Computed values

B3LYP-D4/C-PCM with 12 explicit outer waters predicts that [PdCl(OH)(H2O)2] dissolved in water (square-planar geometry, singlet state) has a mean distance from palladium to the coordinated chlorine atoms of 2.316 angstrom, a ⟨r(Pd–O_OH)⟩ of 1.987 angstrom, an average Pd–OH₂ bond length of 2.091 angstrom, a total number of HBs donated to the outer solvating waters of 4 and a number of H-bonds accepted from outer-shell waters of 5.